First-principles data

Formula	Space group	Method	Average bond length from La to its 3 closest atoms [Å]	Average bond length from Lu to its 3 closest atoms [Å]
LaLuNSeF	#12	r2SCAN	2.417	2.272
LaLuS2F2	C2/m	r2SCAN	2.412	2.229